* CaNi2O4 (Cmcm): PBE near-Fermi-level density of states (DOS, window half-width ≈ 0.4 eV) 0.458 states/eV per atom, near-E$_F$ spin polarization 15.93 %, highest spin magnetic moment among all atomic sites 0.714 μB, energy relative to the I41/a phase 3.97 meV atom⁻¹